At the TASK level, an O vacancy with added N near the interface of amorphous HfO2 on amorphous InGa3Zn2O8 (1.4 Å into the amorphous InGa3Zn2O8 from interface 1) (remark: one site in one model; the glass itself may hold the carrier; the passivant doesn't stay bonded at the defect; includes a wider rearrangement of the stack; its depth differs with its charge; the same calculation in HSE06 missed its lab check) shows a thermodynamic transition level ε(+4/+1) relative to the valence band maximum of amorphous InGa3Zn2O8 of 1.76 eV. According to DFT-r2SCAN, O interstitial near the amorphous Al2O3/amorphous InGa3Zn2O8 interface (0.2 Å from interface 1 in a-InGa3Zn2O8, bonded to 1 O for q = +2 and to 2 Ga + 2 Zn for q = -2) (remark: one site in one model; the glass itself may hold the carrier; the defect moves or rebonds away from this site; its depth differs with its charge; the same calculation in HSE06 missed its lab check) has a thermodynamic transition level ε(0/-2) relative to the valence band maximum of amorphous InGa3Zn2O8 of 0.81 eV.